When WZn6TeN8 (Pm) is calculated with GGA-PBEsol, the density is 6.877 g/cm³, the mean distance to the nearest neighbour is 1.956 Å, the lattice constant a is 5.341 Å, the lattice constant b is 6.528 Å, the lattice constant c is 5.650 Å and the β of the conventional cell is 90.06 °.
We ran r²SCAN on a neutral H interstitial in TiNi3-type ThPd3 (P63/mmc) (32-atom cell) and found that its density of states within about 0.4 eV of the Fermi level is 0.212 states/eV per atom.